Computed values

Task: estimate the DFT-HSE06 result for the point defect As_Pb (11-fold site) in Ba3Pb5 (#63) (1 in 20).
Answer: ΔE_sub -0.36 eV

Task: estimate the DFT-HSE06 result for KZnP(11-20) (#194) (10.1 Å film).
Answer: computed direct band gap 1.970 eV

Q: What does vdW-DF-C09 give for La8IrPt5 (#82)?
A: The DOS within ~0.4 eV of E_F is 0.881 states/eV per atom.

Q: What does MACE-MPA-0 (machine-learned potential) give for Hf2CrN3(010) (#71) (8.9 Å film)?
A: The specific surface energy is 1.14 J/m^2.

Q: What does DFT (LDA) give for the point defect Pb_Na (site 2 of 2) in Na3LiI4 (#65) (1 in 12)?
A: The total spin moment per cell is 1 μB and the highest spin moment of any atom is 0.640 μB.

Task: estimate the OFR2 result for the (110) surface of MgZrZn2 (P4/mmm) (10.9 Å film).
Answer: DOS within ~0.2 eV of E_F 0.701 states/eV per atom

Q: What does MGGAC give for Ba4PI5(100) (#12) (10.1 Å film)?
A: The electron affinity (EA) is 2.59 eV.

Task: estimate the DFT-r2SCAN result for the point defect Sc_La (next to 3 H) in La2Se2HF (#187) (1 in 8).
Answer: computed maximum bandgap in the neighbourhood of the Fermi energy 1.913 eV and computed energy gap between occupied and unoccupied states 1.913 eV